DFT results

Formula & Symmetry & Theory & Magnetic moment per atom [Bohr magnetons per atom] \\
\hline
Ba2(O2)F2 & C2/m & r2SCAN+rVV10 & 0.0 \\
Pb$_6$CdAuBa$_2$ & Amm2 & r²SCAN & 0.0 \\